DFT (LDA) predicts that SnSb$_2$O$_6$ (C2/c) has a formation enthalpy of -1.69 eV per atom.
SevenNet-l3i5 (machine-learned potential) predicts that Ta2WMoCo8 (P3m1) has a formation enthalpy of -0.15 eV per atom.
DFT-r2SCAN predicts that the aluminum titanium carbide AlTi$_2$C (Cmmm) has a formation enthalpy of -0.31 eV per atom.
PET-OMAD-S (machine-learned potential) gives Cu$_4$CdHgSn$_2$Te$_8$ (Amm2) a formation enthalpy of -0.13 eV per atom.
SevenNet-0 (machine-learned potential) gives the gallium bismuth carbide GaBiC (R$\bar{3}$m) (remark: doubtful: it includes the strain energy of another functional's geometry) a formation enthalpy of 0.73 eV per atom.
rev-vdW-DF2 predicts that BSe (P6$_3$/mmc) has a formation enthalpy of 0.99 eV per atom.
DFT-PBEsol gives Ru$_2$Co$_3$Pd$_2$ intermetallic (C2/m) a formation enthalpy of 0.17 eV per atom.
DFT-PBEsol gives Li$_7$Pt$_2$ intermetallic (P$\bar{3}$1m) a formation enthalpy of -0.25 eV per atom.
DFT-HSE06 predicts that LaPdAl intermetallic (C2/m) has a formation enthalpy of -0.89 eV per atom.
DFT-HSE06 gives Sn3GeO8 (C222) a formation enthalpy of -1.59 eV per atom.
SCAN gives the molybdenum tin platinum sulfide MoSnPtS$_6$ (P3m1) (remark: doubtful: it includes the strain energy of another functional's geometry) a formation enthalpy of -0.49 eV per atom.
MS-B86bl predicts that Ba$_4$SbTe$_2$Br (I4/mmm) has a formation enthalpy of -1.75 eV per atom.
r²SCAN+D3(BJ) gives WPtS$_2$Se$_2$ (Cm) a formation enthalpy of -0.37 eV per atom.
SevenNet-0 (machine-learned potential) gives the copper vanadium silicide CuV$_2$Si$_2$ (P4/mbm) a formation enthalpy of -0.36 eV per atom.
AM05 predicts that Pb$_2$AuO$_2$I (R$\bar{3}$m) (remark: doubtful: it includes the strain energy of another functional's geometry) has a formation enthalpy of -0.66 eV per atom.
rMS-RPBEl predicts that the magnesium gallium nitride Mg$_2$Ga$_6$N (Fm$\bar{3}$m) has a formation enthalpy of 0.17 eV per atom.